Calculated properties

Cu2FeSnS4 in I-42m was studied in r2SCAN shifted to the HSE06 gap, where its long-wavelength refractive index equals 2.99, its ion-clamped dielectric constant equals 8.95, its optical constant n at 589 nm equals 3.52, its optical anisotropy Δn in the long-wavelength limit equals 0.041, its birefringence (λ = 589 nm) equals 0.483 and its direct absorption onset at α = 1 μm⁻¹ equals 1.57 eV.

Within r2SCAN shifted to the HSE06 gap, double perovskite LiLa2SbO6 is found to have a long-wavelength refractive index of 1.98, an ion-clamped dielectric constant of 3.90, an optical constant n at 589 nm of 2.01, an optical anisotropy Δn in the long-wavelength limit of 0.026, a birefringence (λ = 589 nm) of 0.027 and an Abbe number of 45.

Within r2SCAN+rVV10 shifted to the HSE06 gap, RbLiAg2Te2 in C2/m, No. 12 is found to have a long-wavelength refractive index of 2.65, an ion-clamped dielectric constant of 7.04, an optical constant n at 589 nm of 3.03, an optical anisotropy Δn in the long-wavelength limit of 0.256, a birefringence (λ = 589 nm) of 0.554 and a direct absorption onset at α = 1 μm⁻¹ of 1.54 eV.

Within r2SCAN+rVV10 shifted to the HSE06 gap, Tl2Ge2Se5 in C2/c is found to have a long-wavelength refractive index of 2.77, an ion-clamped dielectric constant of 7.69, an optical constant n at 589 nm of 3.18, an optical anisotropy Δn in the long-wavelength limit of 0.060, a birefringence (λ = 589 nm) of 0.145 and a direct absorption onset at α = 1 μm⁻¹ of 2.30 eV.

Mn3(P2O7)2 in P-1, No. 2 was studied in r2SCAN+U shifted to the HSE06 gap, where its long-wavelength refractive index equals 2.47, its ion-clamped dielectric constant equals 6.08, its optical constant n at 589 nm equals 1.76, its optical anisotropy Δn in the long-wavelength limit equals 1.727, its birefringence (λ = 589 nm) equals 0.622 and its direct absorption onset at α = 1 μm⁻¹ equals 0.66 eV.

Cs2Pt3US6 in Fmmm, No. 69 was studied in r2SCAN+rVV10 shifted to the HSE06 gap, where its long-wavelength refractive index equals 2.45, its ion-clamped dielectric constant equals 5.98, its optical constant n at 589 nm equals 2.66, its optical anisotropy Δn in the long-wavelength limit equals 0.234, its birefringence (λ = 589 nm) equals 0.410 and its direct absorption onset at α = 1 μm⁻¹ equals 2.19 eV.

lithium orthogermanate in Cmcm, No. 63 was studied in r2SCAN shifted to the HSE06 gap, where its long-wavelength refractive index equals 1.65, its ion-clamped dielectric constant equals 2.74, its optical constant n at 589 nm equals 1.67, its optical anisotropy Δn in the long-wavelength limit equals 0.038, its birefringence (λ = 589 nm) equals 0.040 and its Abbe number equals 56.

Cu2CoF6 in C2/m, No. 12 was studied in r2SCAN+U shifted to the HSE06 gap, where its long-wavelength refractive index equals 1.59, its ion-clamped dielectric constant equals 2.52, its optical constant n at 589 nm equals 1.61, its optical anisotropy Δn in the long-wavelength limit equals 0.185, its birefringence (λ = 589 nm) equals 0.217 and its Abbe number equals 31.

Within r2SCAN+U+rVV10 shifted to the HSE06 gap, Mn(OH)Cl in Pnma, No. 62 is found to have a long-wavelength refractive index of 1.77, an ion-clamped dielectric constant of 3.14, an optical constant n at 589 nm of 1.80, an optical anisotropy Δn in the long-wavelength limit of 0.020, a birefringence (λ = 589 nm) of 0.024 and an Abbe number of 44.

Tl2BiCuCl6 in I4mm, No. 107 was studied in r2SCAN shifted to the HSE06 gap+SOC, where its long-wavelength refractive index equals 2.42, its ion-clamped dielectric constant equals 5.83, its optical constant n at 589 nm equals 3.06, its optical anisotropy Δn in the long-wavelength limit equals 0.009, its birefringence (λ = 589 nm) equals 0.021 and its direct absorption onset at α = 1 μm⁻¹ equals 2.15 eV.

Rb4Ac3BiS8 in R-3m, No. 166 was studied in r2SCAN+rVV10 shifted to the HSE06 gap, where its long-wavelength refractive index equals 2.23, its ion-clamped dielectric constant equals 4.96, its optical constant n at 589 nm equals 2.36, its optical anisotropy Δn in the long-wavelength limit equals 0.123, its birefringence (λ = 589 nm) equals 0.160 and its Abbe number equals 12.

RbAuC2 in P4/mmm was studied in r2SCAN shifted to the HSE06 gap, where its long-wavelength refractive index equals 1.96, its ion-clamped dielectric constant equals 3.86, its optical constant n at 589 nm equals 2.09, its optical anisotropy Δn in the long-wavelength limit equals 0.688, its birefringence (λ = 589 nm) equals 0.901 and its direct absorption onset at α = 1 μm⁻¹ equals 3.09 eV.

C12H20Ge2O2 in P21/c, No. 14 was studied in r2SCAN+rVV10 shifted to the HSE06 gap, where its long-wavelength refractive index equals 1.68, its ion-clamped dielectric constant equals 2.83, its optical constant n at 589 nm equals 1.73, its optical anisotropy Δn in the long-wavelength limit equals 0.227, its birefringence (λ = 589 nm) equals 0.283 and its direct absorption onset at α = 1 μm⁻¹ equals 3.71 eV.

NaTl2PaTe4 in P2/m, No. 10 was studied in r2SCAN+rVV10 shifted to the HSE06 gap, where its long-wavelength refractive index equals 3.00, its ion-clamped dielectric constant equals 9.02, its optical constant n at 589 nm equals 3.67, its optical anisotropy Δn in the long-wavelength limit equals 0.422, its birefringence (λ = 589 nm) equals 0.679 and its direct absorption onset at α = 1 μm⁻¹ equals 1.67 eV.

In experiments on PuF4 (ZrF4 type, C2/c), the refractive index is 1.629 (single crystal, at 589 nm, greatest principal value). plutonium(IV) fluoride in Fmmm, No. 69 was studied in r2SCAN+rVV10 shifted to the HSE06 gap, where its long-wavelength refractive index equals 1.74, its ion-clamped dielectric constant equals 3.04, its optical constant n at 589 nm equals 1.77, its optical anisotropy Δn in the long-wavelength limit equals 0.091, its birefringence (λ = 589 nm) equals 0.100 and its Abbe number equals 43.

Cs2Bi2ZnS5 in Pnma, No. 62 was studied in r2SCAN shifted to the HSE06 gap+SOC, where its long-wavelength refractive index equals 2.66, its ion-clamped dielectric constant equals 7.09, its optical constant n at 589 nm equals 3.06, its optical anisotropy Δn in the long-wavelength limit equals 0.276, its birefringence (λ = 589 nm) equals 0.463 and its direct absorption onset at α = 1 μm⁻¹ equals 1.85 eV.

PrGdZn2As2O2 in P4mm, No. 99 was studied in r2SCAN shifted to the HSE06 gap, where its long-wavelength refractive index equals 2.97, its ion-clamped dielectric constant equals 8.84, its optical constant n at 589 nm equals 3.31, its optical anisotropy Δn in the long-wavelength limit equals 0.177, its birefringence (λ = 589 nm) equals 0.294 and its direct absorption onset at α = 1 μm⁻¹ equals 2.63 eV.

KNaCdO2 in C2/m, No. 12 was studied in r2SCAN shifted to the HSE06 gap, where its long-wavelength refractive index equals 1.84, its ion-clamped dielectric constant equals 3.40, its optical constant n at 589 nm equals 2.00, its optical anisotropy Δn in the long-wavelength limit equals 0.141, its birefringence (λ = 589 nm) equals 0.283 and its direct absorption onset at α = 1 μm⁻¹ equals 2.23 eV.

Within r2SCAN shifted to the HSE06 gap, Sr2Sn in Fm-3m is found to have a long-wavelength refractive index of 3.15, an ion-clamped dielectric constant of 9.94, an optical constant n at 589 nm of 3.74, a direct absorption onset at α = 1 μm⁻¹ of 0.92 eV, a calculated absorption onset energy minus bandgap of 0.01 eV and a direct absorption onset at α = 10 μm⁻¹ of 1.40 eV.

Within r2SCAN shifted to the HSE06 gap, TaSbO5 in C2/c, No. 15 is found to have a long-wavelength refractive index of 2.03, an ion-clamped dielectric constant of 4.13, an optical constant n at 589 nm of 2.08, an optical anisotropy Δn in the long-wavelength limit of 0.195, a birefringence (λ = 589 nm) of 0.215 and an Abbe number of 35.

CsPrZnTe3 in Cmcm was studied in r2SCAN+rVV10 shifted to the HSE06 gap, where its long-wavelength refractive index equals 2.54, its ion-clamped dielectric constant equals 6.46, its optical constant n at 589 nm equals 2.89, its optical anisotropy Δn in the long-wavelength limit equals 0.175, its birefringence (λ = 589 nm) equals 0.416 and its direct absorption onset at α = 1 μm⁻¹ equals 2.18 eV.

Within r2SCAN shifted to the HSE06 gap, calcium gallium sulfide in Fddd, No. 70 is found to have a long-wavelength refractive index of 2.27, an ion-clamped dielectric constant of 5.15, an optical constant n at 589 nm of 2.36, an optical anisotropy Δn in the long-wavelength limit of 0.144, a birefringence (λ = 589 nm) of 0.165 and an Abbe number of 21.

Within r2SCAN+U shifted to the HSE06 gap, MgMn2(PO4)2 in P1, No. 1 is found to have a long-wavelength refractive index of 1.63, an ion-clamped dielectric constant of 2.65, an optical constant n at 589 nm of 1.64, an optical anisotropy Δn in the long-wavelength limit of 0.020, a birefringence (λ = 589 nm) of 0.020 and an Abbe number of 63.

Tl5Br4Cl in Immm was studied in r2SCAN+rVV10 shifted to the HSE06 gap, where its long-wavelength refractive index equals 2.19, its ion-clamped dielectric constant equals 4.78, its optical constant n at 589 nm equals 2.31, its optical anisotropy Δn in the long-wavelength limit equals 0.001, its birefringence (λ = 589 nm) equals 0.002 and its Abbe number equals 11.

Rb3SmV2O8 in P-3m1, No. 164 was studied in r2SCAN shifted to the HSE06 gap, where its long-wavelength refractive index equals 1.82, its ion-clamped dielectric constant equals 3.31, its optical constant n at 589 nm equals 1.86, its optical anisotropy Δn in the long-wavelength limit equals 0.052, its birefringence (λ = 589 nm) equals 0.055 and its Abbe number equals 30.

Experiment gives WO3 (P21/c) a refractive index of 2.5 (single crystal, 298 K, mean of principal indices, modified Chaulnes method) and an electronic permittivity of 5 (300 K). WO3 in Im-3 was studied in r2SCAN shifted to the HSE06 gap, where its long-wavelength refractive index equals 2.62, its ion-clamped dielectric constant equals 6.89, its optical constant n at 589 nm equals 2.94, its direct absorption onset at α = 1 μm⁻¹ equals 2.84 eV, its calculated absorption onset energy minus bandgap equals 0.76 eV and its direct absorption onset at α = 10 μm⁻¹ equals 2.90 eV.

MnSbO4 in Cmmm, No. 65 was studied in r2SCAN+U+rVV10 shifted to the HSE06 gap, where its long-wavelength refractive index equals 2.05, its ion-clamped dielectric constant equals 4.19, its optical constant n at 589 nm equals 2.10, its optical anisotropy Δn in the long-wavelength limit equals 0.260, its birefringence (λ = 589 nm) equals 0.277 and its Abbe number equals 23.

Within r2SCAN shifted to the HSE06 gap, BaGaF5 in C2/c, No. 15 is found to have a long-wavelength refractive index of 1.43, an ion-clamped dielectric constant of 2.03, an optical constant n at 589 nm of 1.43, an optical anisotropy Δn in the long-wavelength limit of 0.001, a birefringence (λ = 589 nm) of 0.001 and an Abbe number of 95.

silver orthogermanate in P-1, No. 2 was studied in r2SCAN shifted to the HSE06 gap, where its long-wavelength refractive index equals 2.35, its ion-clamped dielectric constant equals 5.53, its optical constant n at 589 nm equals 2.51, its optical anisotropy Δn in the long-wavelength limit equals 0.050, its birefringence (λ = 589 nm) equals 0.088 and its direct absorption onset at α = 1 μm⁻¹ equals 1.47 eV.

C16H10N4 in C2, No. 5 was studied in r2SCAN+rVV10 shifted to the HSE06 gap, where its long-wavelength refractive index equals 1.97, its ion-clamped dielectric constant equals 3.88, its optical constant n at 589 nm equals 2.07, its optical anisotropy Δn in the long-wavelength limit equals 0.464, its birefringence (λ = 589 nm) equals 0.556 and its Abbe number equals 11.

Within r2SCAN shifted to the HSE06 gap, KEu(SO4)2 in P-3m1, No. 164 is found to have a long-wavelength refractive index of 1.62, an ion-clamped dielectric constant of 2.61, an optical constant n at 589 nm of 1.69, an optical anisotropy Δn in the long-wavelength limit of 0.038, a birefringence (λ = 589 nm) of 0.029 and an Abbe number of 5.9.

Ba3MgPa2O9 in P-3m1 was studied in r2SCAN shifted to the HSE06 gap, where its long-wavelength refractive index equals 1.95, its ion-clamped dielectric constant equals 3.80, its optical constant n at 589 nm equals 1.98, its optical anisotropy Δn in the long-wavelength limit equals 0.015, its birefringence (λ = 589 nm) equals 0.017 and its Abbe number equals 43.